First-principles data

Formula, System, Functional, Remark, Mean Bader charge per cation in cation plane 1 [e], Mean Bader charge per cation in cation plane 2 [e], Mean Bader charge per cation in cation plane 3 [e], Mean Bader charge per cation in cation plane 4 [e], Mean Bader charge per cation in cation plane 5 [e], Mean Bader charge per cation in cation plane 6 [e]
"MFM capacitor at V = 0 (film: Pca21 Hf0.5Zr0.5O2 (001), both electrodes: Au (111))", "8 cation planes thick, ordered alloy, fcc Au strained to fit the film, abrupt single-domain model, polarization counted from cubic fluorite, polarized from bottom to top, with one O moved from the film's outermost layer into the electrode at the top interface, one per 79 Å², neutral cell, planes counted from the interface that the polarization points away from", r2SCAN+rVV10, not checked against measurements; an electrode reconstructed; the defect may be spread over several sites, 2.61, 2.67, 2.68, 2.68, 2.68, 2.68
"MFM capacitor at V = 0 (film: Pca21 HfO2 (001), both electrodes: Zr (0001))", "8 cation planes thick, hcp Zr strained to fit the film, abrupt single-domain model, polarization counted from cubic fluorite, planes counted from the interface that the polarization points away from", r2SCAN+rVV10, not checked against measurements; the electrode is strained by up to 7.1%; an electrode reconstructed, 2.18, 2.65, 2.66, 2.66, 2.66, 2.66
"TiN/o-ZrO2/TiN stack in short circuit ((001)-oriented Pca2_1 film, Ti-terminated (111) electrodes)", "8 cation planes thick, rock-salt TiN strained to fit the film, abrupt single-domain model, polarization counted from cubic fluorite, with 1/2 F added for each outermost cation at its top interface, polarized away from the top interface, planes counted from the interface that the polarization points away from", r2SCAN+rVV10, not checked against measurements, 2.40, 2.68, 2.68, 2.68, 2.68, 2.67
"MFM capacitor at V = 0 (film: Pca21 Hf0.5Zr0.5O2 (111), both electrodes: Ru (0001))", "6 cation planes thick, ordered alloy, hcp Ru strained to fit the film, abrupt single-domain model, polarization counted from cubic fluorite, with Mo in place of all the outermost cations and 1 O added for each outermost cation at its top interface, polarized away from the top interface, planes counted from the interface that the polarization points away from", r2SCAN+rVV10, not checked against measurements, 2.24, 2.67, 2.67, 2.67, 2.67, 2.53
WZ ZnO(0001) between (0001)-oriented cobalt plates with no voltage across them, "8 cation planes thick, hcp Co strained to fit the film, abrupt single-domain model, planes counted from the interface that the polarization points away from", r2SCAN+rVV10, not checked against measurements; an electrode reconstructed, 1.24, 1.26, 1.26, 1.26, 1.27, 1.27
"MFM capacitor at V = 0 (film: Pca21 ZrO2 (001), both electrodes: Mo (110))", "8 cation planes thick, bcc Mo strained to fit the film, abrupt single-domain model, polarization counted from cubic fluorite, with 1/2 O added for each outermost cation at its top interface, polarized toward the top interface, planes counted from the interface that the polarization points away from", r2SCAN+rVV10, not checked against measurements, 2.45, 2.68, 2.68, 2.68, 2.68, 2.68
polar tetragonal (P4mm) PbZr0.5Ti0.5O3(001) slab between the (001) faces of two short-circuited gold electrodes, "17 cation planes thick, ending in (Zr,Ti)O2, ordered alloy, fcc Au strained to fit the film, abrupt single-domain model, planes counted from the interface that the polarization points away from", r2SCAN+rVV10, not checked against measurements, 2.41, 1.42, 2.47, 1.40, 2.47, 1.40